At the DFT-r2SCAN level, the recoil ejection of Ti from the surface of bare TiN(111), ending in Ti (kick along the outward normal to the Ti atom, which has 3 Ti-N bonds to the surface and is outermost, 0.93 nm² cell at 0 K) (remark: not checked against measurements; r2SCAN probably overstates the slab's magnetism; the free atom's calculated spin isn't the real one's) shows an energy cost of removing a neutral titanium atom with all atomic positions fixed of 6.76 eV.